Calculations on 2H-MoTe2 (P63/mmc) with P on 2.08% of the Te sites (5.4×10²⁰ cm⁻³) (bulk layered crystal, periodic array of neutral dopants, at the undoped r2SCAN+rVV10 lattice, no spin-orbit coupling) with LAK on r²SCAN+rVV10 geometries (remark: not checked against measurements; its carriers are neither clearly free nor bound) yield a magnetic moment per dopant of 0.97 μB, a magnetic moment on P of 0.15 μB and a magnetic moment on P's neighbors of 0.26 μB. With TASK on r²SCAN geometries, we obtain for hexagonal SiC (4H, P6₃mc) with 1.0×10²¹ Ga atoms/cm³ occupying 2.08% of the C positions (neutral impurity under periodic boundary conditions, hexagonal-layer site surrounded by 4 Si, site-symmetry group 3m, cell held at the undoped r2SCAN lattice, without spin-orbit coupling) (remark: not checked against measurements; another form is close in energy, and other methods may prefer it) a magnetic moment per dopant of 1 μB, a magnetic moment on Ga of 0.24 μB and a magnetic moment on Ga's neighbors of 0.17 μB. With TASK on r²SCAN+rVV10 geometries, we obtain for 2H-WS₂ (space group P63/mmc) with Br replacing 1.56% of the S atoms (5.7×10²⁰ cm⁻³) (neutral dopants periodically arranged in the layered bulk, cell fixed to the undoped r2SCAN+rVV10 one, spin-orbit interaction omitted) (remark: not checked against measurements; its carriers are neither clearly free nor bound) a magnetic moment per dopant of 0.90 μB, a magnetic moment on Br of 0.04 μB and a magnetic moment on Br's neighbors of 0.60 μB. With LAK on r²SCAN geometries, we obtain for Ge-doped InP (F-43m, 3.1×10²⁰ cm⁻³, 1.56% of In sites substituted) (without spin-orbit coupling, r2SCAN+rVV10 cell size and shape kept as before doping, periodically spaced neutral dopants) (remark: not checked against measurements; its carriers are neither clearly free nor bound) a magnetic moment per dopant of 0.42 μB, a magnetic moment on Ge of 0.08 μB and a magnetic moment on Ge's neighbors of 0.12 μB. With TASK on r²SCAN geometries, we obtain for InP (F-43m) with a substitutional germanium concentration of 1.2×10²¹ cm⁻³ (6.25% of the indium sublattice) (without spin-orbit coupling, r2SCAN+rVV10 cell size and shape kept as before doping, periodically spaced neutral dopants) (remark: not checked against measurements; its carriers are neither clearly free nor bound) a magnetic moment per dopant of 0.82 μB, a magnetic moment on Ge of 0.17 μB and a magnetic moment on Ge's neighbors of 0.26 μB. With TASK on r²SCAN geometries, we obtain for N-doped Si (Fd-3m, 9.2×10²⁰ cm⁻³, 1.85 at.% substitutional N) (periodic doping, neutral charge state, lattice vectors held at pristine r2SCAN values, 3m symmetry at the dopant, SOC off) (remark: not checked against measurements; another form is close in energy, and other methods may prefer it) a magnetic moment per dopant of 1 μB, a magnetic moment on N of 0.06 μB and a magnetic moment on N's neighbors of 0.28 μB. With TASK on r²SCAN geometries, we obtain for InGaZnO₄ in the R3m structure with 25% Nb occupancy of the In positions (dopant density 3.1×10²¹ cm⁻³) (crystal with Ga and Zn in separate layers, periodic array of neutral dopants, at the undoped r2SCAN lattice, site symmetry 3m, no spin-orbit coupling) (remark: not checked against measurements; another form is close in energy, and other methods may prefer it; dopant states pin the Fermi level, so the carrier count is an estimate) a magnetic moment per dopant of 1.78 μB, a magnetic moment on Nb of 1.39 μB and a magnetic moment on Nb's neighbors of -0.14 μB. Calculations on 3C-SiC (space group F-43m) with 1.56% of the C atoms replaced by Al (7.6×10²⁰ cm⁻³) (periodic charge-neutral doping, pristine r2SCAN lattice constants, SOC not included) with LAK on r²SCAN geometries (remark: not checked against measurements) yield a magnetic moment per dopant of 1 μB, a magnetic moment on Al of 0.15 μB and a magnetic moment on Al's neighbors of 0.20 μB. With TASK on r²SCAN geometries, we obtain for hexagonal SiC (4H, P6₃mc) with 1.0×10²¹ Al atoms/cm³ occupying 2.08% of the C positions (neutral impurity under periodic boundary conditions, hexagonal-layer site surrounded by 4 Si, site-symmetry group 3m, cell held at the undoped r2SCAN lattice, without spin-orbit coupling) (remark: not checked against measurements; another form is close in energy, and other methods may prefer it) a magnetic moment per dopant of 1 μB, a magnetic moment on Al of 0.15 μB and a magnetic moment on Al's neighbors of 0.20 μB. With r2SCAN meta-GGA, we obtain for GaN (P63mc) with Ge on 6.25% of the N sites (2.7×10²¹ cm⁻³) (periodic array of neutral dopants, at the undoped r2SCAN lattice, no spin-orbit coupling) (remark: not checked against measurements) a magnetic moment per dopant of 0.53 μB, a magnetic moment on Ge of 0.15 μB and a magnetic moment on Ge's neighbors of 0.09 μB. Calculations on hexagonal SiC (4H, P6₃mc) with 1.3×10²¹ B atoms/cm³ occupying 2.78% of the C positions (dopants: neutral and periodic, site: quasi-cubic, neighbors: 4 Si, lattice: undoped r2SCAN, site symmetry: 3m, SOC: off) with r2SCAN meta-GGA (remark: not checked against measurements; another form is close in energy, and other methods may prefer it; its carriers are neither clearly free nor bound) yield a magnetic moment per dopant of 0.48 μB, a magnetic moment on B of 0.08 μB and a magnetic moment on B's neighbors of 0.05 μB. Calculations on 3C-SiC (space group F-43m) with 1.56% of the C atoms replaced by B (7.6×10²⁰ cm⁻³) (periodic charge-neutral doping, pristine r2SCAN lattice constants, SOC not included) with LAK on r²SCAN geometries (remark: not checked against measurements; its carriers are neither clearly free nor bound) yield a magnetic moment per dopant of 0.93 μB, a magnetic moment on B of 0.14 μB and a magnetic moment on B's neighbors of 0.08 μB. With TASK on r²SCAN geometries, we obtain for 3C-SiC (space group F-43m) with 0.926% of the C atoms replaced by B (4.5×10²⁰ cm⁻³) (periodic charge-neutral doping, pristine r2SCAN lattice constants, SOC not included) (remark: not checked against measurements; its carriers are neither clearly free nor bound) a magnetic moment per dopant of 0.89 μB, a magnetic moment on B of 0.12 μB and a magnetic moment on B's neighbors of 0.07 μB. Calculations on 3C-SiC (F-43m) with Ga on 6.25% of the C sites (3.0×10²¹ cm⁻³) (periodic array of neutral dopants, at the undoped r2SCAN lattice, no spin-orbit coupling) with TASK on r²SCAN geometries (remark: not checked against measurements; its carriers are neither clearly free nor bound) yield a magnetic moment per dopant of 0.14 μB, a magnetic moment on Ga of 0.03 μB and a magnetic moment on Ga's neighbors of 0.02 μB. Calculations on InP (F-43m) with a substitutional tin concentration of 1.2×10²¹ cm⁻³ (6.25% of the indium sublattice) (without spin-orbit coupling, r2SCAN+rVV10 cell size and shape kept as before doping, periodically spaced neutral dopants) with LAK on r²SCAN geometries (remark: not checked against measurements; its carriers are neither clearly free nor bound) yield a magnetic moment per dopant of 0.77 μB, a magnetic moment on Sn of 0.13 μB and a magnetic moment on Sn's neighbors of 0.25 μB. Calculations on InGaZnO₄ in the R3m structure with 25% Ta occupancy of the Ga positions (dopant density 3.1×10²¹ cm⁻³) (ordered uncharged dopants in a crystal with separate gallium and zinc layers, r2SCAN-optimized lattice of the undoped material, spin-orbit effects ignored) with TASK on r²SCAN geometries (remark: not checked against measurements) yield a magnetic moment per dopant of 0.94 μB, a magnetic moment on Ta of 0.71 μB and a magnetic moment on Ta's neighbors of -0.07 μB. With LAK on r²SCAN geometries, we obtain for InGaZnO₄ in the R3m structure with 25% Ta occupancy of the Zn positions (dopant density 3.1×10²¹ cm⁻³) (crystalline, Ga and Zn in distinct layers, ordered neutral dopants, lattice constants fixed at pristine r2SCAN values, dopant site symmetry m, SOC neglected) (remark: not checked against measurements; another form is close in energy, and other methods may prefer it) a magnetic moment per dopant of 1.28 μB, a magnetic moment on Ta of 0.83 μB and a magnetic moment on Ta's neighbors of 0.04 μB. With TASK on r²SCAN geometries, we obtain for C-doped InP (F-43m, 6.1×10²⁰ cm⁻³, 3.12% of In sites substituted) (periodic array of neutral dopants, at the undoped r2SCAN+rVV10 lattice, site symmetry 3m, no spin-orbit coupling) (remark: not checked against measurements; another form is close in energy, and other methods may prefer it) a magnetic moment per dopant of 1 μB, a magnetic moment on C of 0.36 μB and a magnetic moment on C's neighbors of -0.01 μB. Calculations on 4H-SiC (P63mc) with In on 6.25% of the C sites (3.0×10²¹ cm⁻³) (periodic array of neutral dopants, site beside 4 Si (hexagonal), at the undoped r2SCAN lattice, site symmetry 3m, no spin-orbit coupling) with HSE06 on r²SCAN geometries (remark: not checked against measurements; another form is close in energy, and other methods may prefer it) yield a magnetic moment per dopant of 0.56 μB, a magnetic moment on In of 0.10 μB and a magnetic moment on In's neighbors of 0.08 μB. Calculations on 2H-phase WSe₂ (P63/mmc) with 12.5% substitution of Nb for W (dopant density 2.0×10²¹ cm⁻³) (neutral dopants periodically arranged in the layered bulk, cell fixed to the undoped r2SCAN+rVV10 one, spin-orbit interaction omitted) with TASK on r²SCAN+rVV10 geometries (remark: not checked against measurements) yield a magnetic moment per dopant of 0.11 μB, a magnetic moment on Nb of 0.02 μB and a magnetic moment on Nb's neighbors of 0.00 μB. With TASK on r²SCAN geometries, we obtain for hexagonal GaN (P63mc) in which Cd substitutes for 2.08% of the Ga (dopant concentration 9.2×10²⁰ cm⁻³) (periodic charge-neutral doping, pristine r2SCAN lattice constants, SOC not included) (remark: not checked against measurements) a magnetic moment per dopant of 0.66 μB, a magnetic moment on Cd of 0.03 μB and a magnetic moment on Cd's neighbors of 0.25 μB.